Computed values

zinc(II) oxide, Ir-for-Zn substitution (IrZn), most stable geometry for each charge state by hybrid DFT (HSE06) (remark: not checked against measurements) → change in formation energy at a hydrostatic volume change of -1.5% (charge +3, Fermi level at the valence band top) 238 meV, change in formation energy at a hydrostatic volume change of +1.5% (charge +3, Fermi level at the valence band top) -239 meV, change in formation energy at -2% biaxial strain in the (001) plane (charge +3, Fermi level at the valence band top) 484 meV, change in formation energy at +2% biaxial strain in the (001) plane (charge +3, Fermi level at the valence band top) -551 meV, change in formation energy at -1% strain under uniaxial stress along [100] in the most favourable orientation (charge +3, Fermi level at the valence band top) 121 meV, change in formation energy at +1% strain under uniaxial stress along [100] in the most favourable orientation (charge +3, Fermi level at the valence band top) -26 meV
monoclinic HfO2 (P21/c), Si on Hf's site next to Ti on Hf's site, in its lowest form at each charge by hybrid DFT (HSE06) (remark: the supercell may bias an open shell's anisotropy; not checked against measurements) → change in formation energy at a hydrostatic volume change of -1.5% (charge -1, Fermi level at the valence band top) -4 meV, change in formation energy at a hydrostatic volume change of +1.5% (charge -1, Fermi level at the valence band top) 11 meV, change in formation energy at -2% biaxial strain in the (001) plane (charge -1, Fermi level at the valence band top) -374 meV, change in formation energy at +2% biaxial strain in the (001) plane (charge -1, Fermi level at the valence band top) 174 meV, change in formation energy at -1% strain under uniaxial stress along [100] (charge -1, Fermi level at the valence band top) -10 meV, change in formation energy at +1% strain under uniaxial stress along [100] (charge -1, Fermi level at the valence band top) 11 meV
zinc-blende GaAs (F-43m), Be on Ga's site next to S on As's site, in its lowest form at each charge by hybrid DFT (HSE06) → change in formation energy at a hydrostatic volume change of -1.5% (charge 0) -118 meV, change in formation energy at a hydrostatic volume change of +1.5% (charge 0) 112 meV, change in formation energy at -2% biaxial strain in the (001) plane (charge 0) -189 meV, change in formation energy at +2% biaxial strain in the (001) plane (charge 0) 164 meV, change in formation energy at -1% strain under uniaxial stress along [110] (charge 0) -45 meV, change in formation energy at +1% strain under uniaxial stress along [110] (charge 0) 42 meV
indium(III) phosphide, P–Si defect pair (PIn–SiIn), most stable geometry for each charge state by hybrid DFT (HSE06) → change in formation energy at a hydrostatic volume change of -1.5% (charge +1, Fermi level at the valence band top) -171 meV, change in formation energy at a hydrostatic volume change of +1.5% (charge +1, Fermi level at the valence band top) 158 meV, change in formation energy at -2% biaxial strain in the (001) plane in the most favourable orientation (charge +1, Fermi level at the valence band top) -247 meV, change in formation energy at +2% biaxial strain in the (001) plane in the most favourable orientation (charge +1, Fermi level at the valence band top) 158 meV, change in formation energy at -1% strain under uniaxial stress along [110] in the most favourable orientation (charge +1, Fermi level at the valence band top) -58 meV, change in formation energy at +1% strain under uniaxial stress along [110] in the most favourable orientation (charge +1, Fermi level at the valence band top) -50 meV
4H-silicon carbide, Al–B defect pair (AlSi–BSi), most stable geometry for each charge state by hybrid DFT (HSE06) (remark: not checked against measurements) → change in formation energy at a hydrostatic volume change of -1.5% (charge -1, Fermi level at the valence band top) -1 meV, change in formation energy at a hydrostatic volume change of +1.5% (charge -1, Fermi level at the valence band top) -7 meV, change in formation energy at +2% biaxial strain in the (001) plane (charge -1, Fermi level at the valence band top) -207 meV, change in formation energy at -1% strain under uniaxial stress along [100] in the most favourable orientation (charge -1, Fermi level at the valence band top) -90 meV, change in formation energy at +1% strain under uniaxial stress along [100] in the most favourable orientation (charge -1, Fermi level at the valence band top) -73 meV
bcc iron (Im$\bar{3}$m), Ta substitutional (TaFe) by RPBE (remark: this method missed its lab check) → change in formation energy at a hydrostatic volume change of -1.5% 136 meV, change in formation energy at a hydrostatic volume change of +1.5% -128 meV, change in formation energy at -2% biaxial strain in the (110) plane 232 meV, change in formation energy at +2% biaxial strain in the (110) plane -162 meV, change in formation energy at -1% strain under uniaxial stress along [100] 28 meV, change in formation energy at +1% strain under uniaxial stress along [100] -25 meV
wurtzite AlN (P63mc), Sc on Al's site next to interstitial N, in its lowest form at each charge by hybrid DFT (HSE06) (remark: not checked against measurements) → change in formation energy at a hydrostatic volume change of -1.5% (charge 0) 324 meV, change in formation energy at a hydrostatic volume change of +1.5% (charge 0) -314 meV, change in formation energy at -2% biaxial strain in the (001) plane (charge 0) 850 meV, change in formation energy at +2% biaxial strain in the (001) plane (charge 0) -830 meV, change in formation energy at -1% strain under uniaxial stress along [100] in the most favourable orientation (charge 0) 114 meV, change in formation energy at +1% strain under uniaxial stress along [100] in the most favourable orientation (charge 0) -186 meV
gallium(III) nitride, Fe–Li defect pair ($\mathrm{Fe_{Ga}}$–$\mathrm{Li_{i}}$), most stable geometry for each charge state by hybrid DFT (HSE06) (remark: not checked against measurements) → change in formation energy at a hydrostatic volume change of -1.5% (charge 0) 135 meV, change in formation energy at a hydrostatic volume change of +1.5% (charge 0) -132 meV, change in formation energy at -2% biaxial strain in the (001) plane (charge 0) 258 meV, change in formation energy at +2% biaxial strain in the (001) plane (charge 0) -268 meV, change in formation energy at -1% strain under uniaxial stress along [100] in the most favourable orientation (charge 0) 37 meV, change in formation energy at +1% strain under uniaxial stress along [100] in the most favourable orientation (charge 0) -59 meV
alpha-beryllia, F–vacancy defect pair (FO–VBe), most stable geometry for each charge state by hybrid DFT (HSE06) (remark: not checked against measurements) → change in formation energy at a hydrostatic volume change of -1.5% (charge 0) 57 meV, change in formation energy at a hydrostatic volume change of +1.5% (charge 0) -66 meV, change in formation energy at -2% biaxial strain in the (001) plane (charge 0) 59 meV, change in formation energy at +2% biaxial strain in the (001) plane (charge 0) -155 meV, change in formation energy at -1% strain under uniaxial stress along [100] in the most favourable orientation (charge 0) -3 meV, change in formation energy at +1% strain under uniaxial stress along [100] in the most favourable orientation (charge 0) -41 meV
cubic yttria, Hf–N defect pair (HfY–NO), most stable geometry for each charge state by hybrid DFT (HSE06) (remark: the supercell may bias an open shell's anisotropy; not checked against measurements) → change in formation energy at a hydrostatic volume change of -1.5% (charge +1, Fermi level at the valence band top) -70 meV, change in formation energy at a hydrostatic volume change of +1.5% (charge +1, Fermi level at the valence band top) 68 meV, change in formation energy at -2% biaxial strain in the (001) plane in the most favourable orientation (charge +1, Fermi level at the valence band top) -87 meV, change in formation energy at +2% biaxial strain in the (001) plane in the most favourable orientation (charge +1, Fermi level at the valence band top) 140 meV, change in formation energy at -1% strain under uniaxial stress along [110] in the most favourable orientation (charge +1, Fermi level at the valence band top) -31 meV, change in formation energy at +1% strain under uniaxial stress along [110] in the most favourable orientation (charge +1, Fermi level at the valence band top) 8 meV